bare Pt(111) following hydrogen adsorption, 11.2 × 10¹⁴ cm⁻² H added, cell area 0.80 nm² | r2SCAN+rVV10 (remark: r2SCAN+rVV10's magnetism here may be an artefact) | average net Bader charge of H adatoms in fcc hollows, each bound to 3 Pt: -0.04 e | mean bonded H–Pt interatomic distance for added hydrogen occupying an fcc hollow and attached to 3 Pt: 1.845 Å
zinc-blende BP in F-43m, interstitial Al, charge +3, no free-carrier scattering, 1e20 defects/cm³ | PBEsol (partly with r2SCAN force constants) + T-matrix and Boltzmann transport (remark: the same calculation in r2SCAN missed its lab check on dopants that give free carriers; from a small supercell, whose images affect the defect strongly) | lattice thermal conductivity at 300 K with a boundary scattering length of 20 nm: 25.1 W/m·K | lattice thermal conductivity at 300 K with a boundary scattering length of 100 nm: 57.1 W/m·K | lattice thermal conductivity at 300 K with a boundary scattering length of 1000 nm: 123 W/m·K
amorphous InGaZnO4 of low density (4.75 g/cm³), O atom (neighbours Ga at 1.84 Å (which has 4 O), Ga at 1.90 Å (4 O), In at 2.11 Å (4 O); 2.3 Å from the defect) at an O vacancy (charge +2; the missing O was bonded to 1 In and 2 Ga; nearest metals In at 2.5 Å, Ga at 2.6 Å, Ga at 2.8 Å, Zn at 3.3 Å and Zn at 3.3 Å) | r²SCAN (remark: not checked against measurements; a learned potential made the glass; without the cell's charged background, about 0.2 eV higher per unit of positive charge; with the core hole its sign may differ) | initial-state O 1s core-level shift (CLS) from the mean O binding energy in the defect-free film: 0.70 eV | ΔEB(O 1s, initial state) with respect to the same site in the defect-free cell: 0.70 eV
amorphous multicomponent oxide with In, Ga and Zn cations in a mole ratio of 1:3:6, O atom (neighbours Zn at 1.97 Å (which has 4 O), Zn at 2.08 Å (4 O), In at 2.11 Å (5 O)), defect-free, melt-quenched sample 3, broadened by 1 eV, energy scale aligned to the experimental peak of ZnO | r2SCAN with half a core hole (remark: such values missed their lab check; a learned potential made the glass) | O K-edge onset energy (σ = 0.25 Mb): 530.93 eV | absorption-weighted mean photon energy ⟨E⟩ at the O K edge from 528 to 548 eV: 538.28 eV | energy position of peak 1 of 5 in the O K-edge X-ray absorption near-edge structure: 533.8 eV | position of the 2nd of 5 oxygen K-edge absorption peaks: 536.2 eV | photon energy at the 3rd of 5 O K-edge absorption maxima: 537.7 eV | location of the 4th of 5 maxima in the O K-edge absorption cross-section: 539.4 eV
Mg at the Mo(110)/TiN(111) coincidence interface with Ti-terminated TiN, one solute atom per 0.98 nm², with TiN strained 0.2% and -2.7% to fit a 14:13 surface-cell match at 0.8° rotation | RPBE (remark: the same calculation in r2SCAN missed its lab check; an idealized interface, with no sites tried inside the TiN) | Rice-Wang strengthening energy per solute atom (positive = strengthening, negative = embrittling), solute remaining on the Mo surface: -1.13 eV
lanthanum substituted for molybdenum in a stack of amorphous SiO2 sandwiched between Mo(110) electrodes with 1.8 extra oxygen atoms per square nanometer, 1.6 Å from the outermost electrode layer at interface 1, site with 6 Mo + 2 O nearest neighbours, areal density 8.9×10¹³ cm⁻² | r²SCAN (remark: one site in one model; the defect moves or rebonds away from this site; includes a wider rearrangement of the stack; not checked against measurements) | formation energy at the electrode's Fermi level (against double hcp La and bcc Mo): -2.05 eV
*CHCHCHC → *CCHCHC + *H on the N/Ti-terminated TiN(100) facet | optB88-vdW//rev-vdW-DF2 (remark: the same calculation in rev-vdW-DF2 missed its lab check) | activation barrier relative to the adsorbed reactant: 1.53 eV
α-gallia, Hf at the Ga position | DD-RSH-CAM + a hydrogenic model with r2SCAN's band mass (remark: spin-orbit coupling matters here, and is left out; less sure for a partly filled d or f shell; the host's gap may be too wide; this method missed its lab check) | (1+/0) donor level above the valence band: 5.89 eV | (1+/0) donor level below the conduction band: 0.02 eV
amorphous multicomponent oxide with In, Ga and Zn cations in a mole ratio of 1:3:2, Zn atom (bonded to 5 O; 3.37 Å from the defect) at an O vacancy (charge 0; the missing O was bonded to 1 In, 1 Ga and 2 Zn; nearest metals Ga at 1.4 Å, Zn at 1.4 Å, In at 2.5 Å, Zn at 2.7 Å and Zn at 3.4 Å) | r²SCAN (remark: not checked against measurements; a learned potential made the glass; with the core hole its sign may differ) | initial-state Zn 1s core-level shift (CLS) from the mean Zn binding energy in the defect-free film: 0.06 eV | ΔEB(Zn 1s, initial state) with respect to the same site in the defect-free cell: 0.22 eV
single-layer SnTe with the SnS-type structure, at +1% biaxial strain, in a form with the cell's two metals shifted opposite ways, on the polar form's lattice | r²SCAN (remark: not checked against measurements) | E − E_polar: 57.22 meV per 4-atom cell
monoclinic hafnium dioxide in P2_1/c, Fe at the Hf position, spin-polarized, total moment 5 μB at charge state -1 and 4 μB at charge state -2 | HSE06 (remark: the host also self-traps holes; such barriers missed their lab check, and real ones can be far lower) | height of the crossing point above the initial-state minimum in the configuration coordinate diagram, hole capture at q = -2: 2.01 eV | Marcus barrier for hole capture in charge state -2: 1.82 eV
Br5C2La4 in Immm, structure optimized with r2SCAN, axes chosen so that c > b > a | HSE06 + Boltzmann transport with a constant relaxation time (remark: the same calculation in r2SCAN missed its lab check on Hall coefficients for a constant mean free path; without dispersion, so weakly bound layers or chains may lie too far apart; a component's sign depends on the scattering that is assumed; may not be converged; so anisotropic that a polycrystal's value can lie far from the mean; numerically unsure, as it hardly conducts in one direction) | ordinary low-field Hall coefficient RH for B ∥ a at 295 K (negative for electrons): -75.1 ×10⁻¹⁰ m³/C | ordinary Hall effect (OHE) coefficient in a weak b-axis magnetic field at 295 K (negative for electrons): -17.8 ×10⁻¹⁰ m³/C | RH (ordinary, B → 0, B ∥ c, T = 295 K, negative if electron-like): -23.4 ×10⁻¹⁰ m³/C | ordinary Hall coefficient R0 in the weak-field limit at 295 K, averaged over directions (negative for electron-like carriers): -38.8 ×10⁻¹⁰ m³/C
4H-SiC in P63mc, In on C's site, 4H polytype, hexagonal (h) C site, charge -1, no free-carrier scattering, 1e20 defects/cm³, averaged over directions | r2SCAN + T-matrix and Boltzmann transport (remark: this method missed its lab check on dopants that give free carriers; the defect's scattering is probably a little low) | LTC at 300 K with the defect modelled solely by changes in interatomic force constants: 238 W/m·K
Lu-substituted polar orthorhombic HfO2 with Lu on 18.8% of cation sites and 4.69% of the O sites vacant to compensate it, zero stress, single Hf26Lu6O61 SQS, single domain, axis 1 ∥ long axis, axis 3 ∥ P (fluorite reference) | r2SCAN+rVV10 (remark: not checked against measurements; the polar phase is strongly distorted; a more distorted form of the stress-free polar phase is lower) | C44: 60 GPa | C55: 58 GPa | C66: 87 GPa
gas-phase oxidative addition of NH3 to Ru(C6H6) to form RuH(C6H6)(NH2) | ωB97X-D3(BJ) (ωB97X-V for some structures) | activation entropy ΔS‡ at 298 K and 1 bar (triplet pathway, relative to isolated reactants): -124.0 J/(mol K) | ZPE correction to ΔH‡ (triplet surface, relative to separated reactants): -5.9 kJ/mol
bare Mo(110), reaction BuSH → C4H9S* + H* (by C-H scission; BuSH = butanethiol), 1.12 nm² cell | rev-vdW-DF2//r2SCAN+rVV10 (remark: not checked against measurements) | adsorbed-product state energy with respect to the isolated reactants: -2.12 eV
Sr-doped tetragonal (P42/nmc) ZrO2 with Sr on 3.12% of cation sites and compensating vacancies on 1.56% of O sites, +2% biaxial strain relative to the polar phase's (111) plane, lowest-energy orientation for this phase, one Zr31SrO63 SQS cell | HSE06 on r2SCAN+rVV10 geometries (remark: not checked against measurements; the tetragonal cell is distorted, and is tetragonal only on average) | top of the occupied states relative to that of the polar orthorhombic Pca2_1 film, anion-aligned: 0.07 eV | conduction band minimum relative to that of the polar Pca21 film (aligned at the anions): 0.24 eV
Ta at the Σ7 symmetric tilt grain boundary with [0001] tilt axis and (21-30) boundary plane in hcp Ru, solute replacing Ru at 2.3 Å from the GB plane, coverage of 1 atom per 0.61 nm² | r²SCAN (remark: this method missed its lab check) | segregation energy relative to a substitutional site in bulk Ru (negative = favorable segregation): -0.46 eV
gas-phase dissociative electron attachment e⁻ + ZrEtCl2 → ZrEtCl⁻ + Cl | CCSD(T)//ωB97X-D3(BJ) (remark: not checked against measurements) | 0 K thermochemical threshold energy: 4.41 eV
AuGeNa in Imm2, structure optimized with r2SCAN, axes chosen so that c > b > a | LAK | ρλ along the a axis at constant λ: 12.8 ×10⁻¹⁶ Ω m² | resistivity–mean free path product for transport along b, constant-λ approximation: 38.1 ×10⁻¹⁶ Ω m² | product of bulk resistivity and electron mean free path for current along c, with constant mean free path: 18.8 ×10⁻¹⁶ Ω m² | resistivity-mean free path product ρλ in the constant-λ approximation (from the orientationally averaged conductivity): 19.1 ×10⁻¹⁶ Ω m²
pristine copper (111) substrate, surface Cu atom (bonded to 9 Cu, and to Cl and Sn of the adsorbate; level with the adsorbate-free surface's top heavy atom) beside reacted SnCl4 (split into Cl2Sn (on Cu) and 2 × Cl (on Cu)), adsorbate coverage of 1.14 per nm² | RPBE ΔSCF on r2SCAN+rVV10 geometries (remark: its lab check passed, but had no case like this; other products may be lower) | Fermi-referenced Cu 2p3/2 XPS binding energy calibrated to a single measured peak: 932.91 eV | EB(Cu 2p3/2) − EB(substrate Cu 2p3/2): 0.10 eV
amorphous SiO2 with 4.1 OH groups per square nanometer, reaction O-SiPh(OMe)2* + H2O → O-SiPh(OH)(OMe)* + MeOH (co-reactant's ligand exchange; following O-H* + SiPh(OMe)3 → O-SiPh(OMe)2* + MeOH; the grafted Si is bonded to one O of the surface), surface supercell of 1.45 nm² | r2SCAN+rVV10 (remark: one patch of a glass that a learned potential made) | TS distance between the Si and O atoms that become bonded: 1.79 Å | TS bond distance H-O, shorter of the two bonds formed in the reaction: 1.16 Å | distance between H and O at the transition state, the longer of two bonds the reaction forms: 1.64 Å | TS bond length of the shorter of the two O–H bonds that are cleaved: 1.00 Å | transition-state interatomic distance of the O–H bond broken in the reaction, larger of two values: 1.22 Å | d(Si–O) at the TS (bond cleaved): 1.83 Å
reaction SiCl3(NCO)(g) → SiCl2(NCO)(g) + Cl(g) | PBE0-D3(BJ)//ωB97X-D3(BJ) (remark: not checked against measurements) | D_0: 4.63 eV
gaseous Ta4F20 in the saturated vapor over solid Ta4F20, molecular crystal, space group C2/m, 1 formula unit per primitive cell | PBE0-D4//rev-vdW-DF2 (remark: the same calculation in rev-vdW-DF2 missed its lab check on differences between like compounds; melting and decomposition are ignored; a very soft mode may overstate the entropy and pressure) | mole fraction at the temperature giving a vapor pressure of 1 Torr: 1